DFT results

ωB97X-D3(BJ) predicts that the gas-phase protolysis of the niobium complex Nb(N(CH₃)₂)5 by H₂O₂ to give Nb(N(CH₃)₂)4(OOH) + HN(CH₃)₂ has a r_Nb–O (new bond in product 1) of 2.01 Å, a BO_Mayer(Nb–O) of the new bond in product 1 of 1.09, a Hirshfeld charge of Nb in the first product of 0.84 e, a length of the newly formed H–N bond in the second product of 1.01 Å and a Mayer bond order between the newly bonded H and N atoms in the second product of 0.98.